{"compound": "m-ZrO2", "system": "magnesium-on-zirconium substitution complexed with a carbon-on-oxygen substitution (Mg_Zr–C_O), charge 0, spin 1, on the O site with 3 Zr at a mean 2.09 Å, about C1 symmetry, nucleus: Zr with 6 O at 2.11 to 2.20 Å and 1 C at 2.36 Å, 2.36 Å from the atom with the most spin", "method": "r2SCAN on HSE06 geometries", "remark": "the isotropic part is numerically unsure by about 3 MHz; the isotropic part lacks core polarization; in a test radical the isotropic part was over 25% off the all-electron value", "⁹¹Zr isotropic hyperfine coupling constant [MHz]": -27.5}